DFT results

| crystal | space group | functional | high-frequency dielectric constant ε_∞ (r2SCAN) |
|---|---|---|---|
| Li4SiO4 | Cm | DFT (r2SCAN) | 2.60 |